Computed values

Within transition-state theory on r²SCAN+rVV10, the reaction Ge2H6(g) + H* → GeH3* + GeH4(g) (exchange with a surface group; the molecule's Ge atom gives one of its own H atoms to the leaving group, and takes the surface's) at a surface Si atom on H-covered Si(001)-2×1, strained by +3.0% in its plane (A = 2.51 nm² per surface cell) (remark: not checked against measurements) is found to have a log10 of the rate of crossing the barrier in s⁻¹ (from the gas at 1 Torr, per free site, 400 °C) of -6.6, a log10 of the rate of crossing the barrier in s⁻¹ (from the gas at 1 Torr, per free site, 600 °C) of -4.3, a log10 of the rate of crossing the barrier in s⁻¹ (from the gas at 1 Torr, per free site, 800 °C) of -2.8, a log10 of the rate of crossing the barrier in s⁻¹ (from the gas at 1 Torr, per free site, 1000 °C) of -1.7, a log10 of the rate constant of crossing the barrier in s⁻¹ (from the adsorbed state, 400 °C) of 1.7 and a log10 of the rate constant of crossing the barrier in s⁻¹ (from the adsorbed state, 600 °C) of 4.5. The reaction O-Mg(C5H5)* + H2O → O-Mg(OH)* + CpH (co-reactant's ligand exchange; following O-H* + MgCp2 → O-Mg(C5H5)* + CpH; the grafted Mg is bonded to one O and one OH of the surface) on SiO$_{2}$(101) surface (α-cristobalite) bearing 4.9 OH/nm² as single silanols (A = 1.63 nm² per surface cell) was studied in transition-state theory on RPBE//r²SCAN+rVV10 (remark: r2SCAN+rVV10 missed its lab check on barriers; the products lie above the transition state), where its log10 of the rate of crossing the barrier in s⁻¹ (from the gas at 1 Torr, per free site, 200 °C) equals 2.6, its log10 of the rate of crossing the barrier in s⁻¹ (from the gas at 1 Torr, per free site, 300 °C) equals 2.5, its log10 of the rate of crossing the barrier in s⁻¹ (from the gas at 1 Torr, per free site, 400 °C) equals 2.5, its log10 of the rate constant of crossing the barrier in s⁻¹ (from the adsorbed state, 100 °C) equals 8.5, its log10 of the rate constant of crossing the barrier in s⁻¹ (from the adsorbed state, 200 °C) equals 9.4 and its log10 of the rate constant of crossing the barrier in s⁻¹ (from the adsorbed state, 300 °C) equals 10.0.